When BaGeP2 in C2/c is calculated with r²SCAN+rVV10 shifted to the HSE06 gap, the refractive index n in the crystallographic c direction at λ = 589 nm is 3.42, the refractive index nb at 589 nm is 3.47 and the RI (589 nm, ⊥ bc plane) is 3.47.
When F5Hg2Na in Cmcm is calculated with r²SCAN shifted to the HSE06 gap, the RI at 589 nm (along a) is 1.58, the refractive index nb at 589 nm is 1.59 and the refractive index n in the crystallographic c direction at λ = 589 nm is 1.59.
We ran r²SCAN+U shifted to the HSE06 gap on Br5FRb2U in Cm and found that its RI at 589 nm (almost normal to the bc plane) is 1.72, its refractive index nb at 589 nm is 1.74 and its 589 nm refractive index for polarization 5° off the c-axis is 1.74.
When C6H10INO2 in P-1 is calculated with r²SCAN+rVV10 shifted to the HSE06 gap, the 589 nm refractive index along an indicatrix axis inclined at 18° to b is 1.61, the 589 nm refractive index for polarization 40° off the c-axis is 1.73 and the real part of the refractive index at 589 nm with the electric field 50° off the a axis is 1.86.